First-principles data

Formula; Case; Method; Remark; (0 0 1) in-plane migration barrier [eV]
4H-silicon carbide; interstitial Au diffusion, charge state +1; HSE06; "r2SCAN's value in the smaller cell, where this and the later corrections are taken, differs from the larger cell's by 0.27 eV; this method missed its lab check"; 0.86